Computed values

According to ωB97X-D3(BJ), the complex of Ti(CH3)3F with Al(CH3)2F formed when Ti(CH3)2F2 and Al(CH3)3 exchange ligands in the gas phase (singlet) has a Ti-F distance (bond that the reaction breaks) of 2.04 Å, a Ti-F Mayer bond order (bond that the reaction breaks) of 0.37, a Al-C distance (bond that the reaction breaks) of 4.35 Å, a Al-C Mayer bond order (bond that the reaction breaks) of 0.00, a Ti-C distance (bond that the reaction forms) of 2.04 Å and a Ti-C Mayer bond order (bond that the reaction forms) of 1.19. According to ωB97X-D3(BJ), the TS for the homogeneous vapor-phase exchange of ligands that converts TiH3F and SiH4 into TiH4 and SiH3F (singlet path) has a Ti-F distance (breaking bond) of 1.96 Å, a Ti-F Mayer bond order (breaking bond) of 0.39, a Si-H distance (breaking bond) of 1.72 Å, a Si-H Mayer bond order (breaking bond) of 0.45, a Ti-H distance (forming bond) of 1.79 Å and a Ti-H Mayer bond order (forming bond) of 0.51.